Calculated properties

The 24 In atoms in low-density amorphous structure of InGaZnO4 at 4.75 grams per cubic centimetre (defect-free, quenched sample 6) was studied in DFT (r2SCAN) (remark: not checked against measurements; a learned potential made the glass), where its mean initial-state In 1s binding-energy shift (of the 3 bonded to 4 O, relative to the mean of all) equals 0.39 eV, its mean initial-state In 1s binding-energy shift (of the 16 bonded to 5 O, relative to the mean of all) equals -0.01 eV and its mean initial-state In 1s binding-energy shift (of the 5 bonded to 6 O, relative to the mean of all) equals -0.21 eV.

Within optB88-vdW//rev-vdW-DF2, the reaction Ru(cymene)* + O* → Ru* + cyclo[C(CH(CH3)2)CH(O)CHC(CH3)CHCH]* on Ru(0001) (cymene: p-cymene) (remark: the same calculation in rev-vdW-DF2 missed its lab check; the saddle is only one stage's, and another may be higher; DFT didn't follow the whole path) is found to have an activation barrier from the separately adsorbed reactants of 2.19 eV.